Simulation summary

When HfS2 (P-3m1) with Re on 4.17% of the Hf sites (6.2×10²⁰ cm⁻³) (bulk layered crystal, periodic array of neutral dopants, at the undoped r2SCAN+rVV10 lattice, no spin-orbit coupling) is calculated with r2SCAN on r2SCAN+rVV10 geometries (remark: not checked against measurements), the centroid of the minority-spin Re d resonance in the conduction band, measured from the valence band maximum is 1.38 eV, the bottom of the minority-spin Re d level in the conduction band above the valence band edge is 1.21 eV, the top of the minority-spin Re d-derived conduction-band states, measured from the valence band maximum is 1.45 eV, the fractional occupation of the conduction-band Re d level in the minority spin channel is 0.0 % and the Re character of the minority-spin Re d resonance in the conduction band is 47 %.